1. W substituting for Al at the Σ5 (310)[001] symmetric tilt grain boundary in CsCl-type NiAl, 1.29 solute atoms per nm²: r²SCAN minimum W-Ni internuclear distance 2.42 angstrom, minimum W-Al internuclear distance 2.82 angstrom, dilation normal to the GB plane relative to the clean GB 0.01 angstrom
2. diamond cubic Si, complex formed by a vacancy and a vacancy, N↑ − N↓ equivalent to 1 μB at q = +1 and 0 μB at q = 0: DD-r2SCAN (remark: may be a broken-symmetry spin state; from an extrapolated curve; such barriers missed their lab check, and real ones can be far lower) classical barrier to electron trapping by the defect in charge state +1, from configuration-coordinate curves 2.32 eV
3. gas-phase reaction Ir(EtCp)(cod) → Ir(cod) + EtCp, cod: 1,5-cyclooctadiene: a collision-limit estimate on CCSD(T)//PBE0-D3(BJ) (remark: not checked against measurements) log₁₀ of the upper-bound high-pressure-limit rate coefficient in s⁻¹ at 200 °C -32.2, log₁₀ of the upper-bound high-pressure-limit rate coefficient in s⁻¹ at 300 °C -22.8, log₁₀ of the upper-bound high-pressure-limit rate coefficient in s⁻¹ at 400 °C -16.2
4. Mo(110) with adsorbed SiO: r2SCAN+rVV10//rev-vdW-DF2 (remark: the same calculation in rev-vdW-DF2 missed its lab check on binding energies) harmonic free energy of adsorption at 10 Pa and 200 °C -2.57 eV, harmonic free energy of adsorption at 10 Pa and 300 °C -2.33 eV, harmonic free energy of adsorption at 10 Pa and 400 °C -2.08 eV
5. [Ru(NO3)2(H2O)4]+ in aqueous media, octahedral, doublet, ligand bound by 2 O; ligand, in any protonation state: nitrate: B3LYP-D4/C-PCM with no outer waters highest harmonic frequency 3779 1/cm
6. amorphous In-Ga-Zn oxide (In:Ga:Zn = 5:1:3), H atom (of a hydroxyl; nearest O at 1.002 and 1.67 Å; its O has Zn at 2.03 Å (which has 3 O), In at 2.18 Å (5 O), In at 2.36 Å (6 O)) at interstitial H (charge -1; as a hydroxyl; nearest metals Zn at 2.4 Å, In at 2.6 Å, Zn at 2.6 Å, In at 2.7 Å and Zn at 2.9 Å): HSE06 on r2SCAN geometries (remark: such values missed their lab check, which had only other elements; a learned potential made the glass; it may ionize in a larger cell; metals trap two of the electrons, and in HSE06 such forms are almost never as stable as charge +1; includes a lasting rearrangement of the glass) ²H quadrupole coupling constant C_Q 0.190 MHz, quadrupolar asymmetry parameter η_Q 0.06
7. the reaction NH3* + I* → NH2* + HI* on Al/Sc-terminated Al3Sc(111): r2SCAN+rVV10//rev-vdW-DF2 (remark: not checked against measurements) reaction energy for separately adsorbed reactants and products 1.49 eV
8. methylated amorphous SiO2 (a model of SiOCH), with 2.8 Si-CH3 and 1.4 OH per nm², reaction O-H* + Ti(NMe2)4 → O-Ti(NMe2)3* + HNMe2 (Ti(NMe2)4 = tetrakis(dimethylamido)titanium), 1.45 nm² cell, gas at 10 Pa: transition-state theory on optB88-vdW//r2SCAN+rVV10 (remark: r2SCAN+rVV10 missed its lab check on sticking probabilities; an upper limit; no saddle was found; one patch of a glass that a learned potential made; the slab may have a lower form) decadic logarithm of the reaction probability per incident molecule at 250 °C 0.0
9. hydroxylated α-Al2O3 (0001) facet with bridge-bonded OH at a surface concentration of 15.3/nm², surface Al atom (bonded to 5 O; 1.4 Å below the adsorbate-free surface's top heavy atom) beside intact adsorbed TaCl5, surface concentration Γ = 0.73 nm⁻²: HSE06 ΔSCF on r2SCAN+rVV10 geometries (remark: its lab check passed, but had no case like this; its calibration, in a metal, may not carry over; a bond of the surface opens) E_B(Al 2p3/2) (adsorbate-free surface E_vac = 0, calibrated to one experimental line) 77.89 eV
10. TiSi (titanium silicide) [Pnma, #62], (111)-oriented surface, outer planes as cut: Si/Ti/Si/Si at depths of 0.0/0.1/0.8/1.1 Å, axes: 6.5 × 3.6 × 5.0 Å: r2SCAN+rVV10//rev-vdW-DF2 (remark: not checked against measurements) specific surface energy (at mid-range chemical potentials) 2.53 J/m²
11. (104)[010] symmetric tilt GB in C11b-structure WSi2: LAK + Landauer transport (remark: the same calculation in r2SCAN missed its lab check on pure metals' clean boundaries; sensitive to the cell, as the crystal has few channels) resistance–area product (RA) 10.8 fΩ m², mean reflection coefficient for electrons 61.4 %, Landauer–Büttiker conductance per unit area 0.05674 ×10¹⁵ S/m²
12. GaEt3 adsorbed on bare TiN(100), molecular adsorbate, areal density 0.86 nm⁻²: r2SCAN+rVV10 minimum C-Ti distance between adsorbate C and surface Ti 2.72 angstrom, minimum H-Ti distance between adsorbate H and surface Ti 2.20 angstrom, minimum Ga-N distance between adsorbate Ga and surface N 2.11 angstrom, largest change in Ga-C bond length on adsorption 0.068 angstrom